Computed values

Q: What does vdW-DF give for LaIr2Ga2 (space group I4/mmm)?
A: The volume is 20.0 Å³/atom.